Simulation summary

Cs3As in P6_3/mmc, No. 194 by DFT-HSE06 -> calculated smallest direct gap 0.62 eV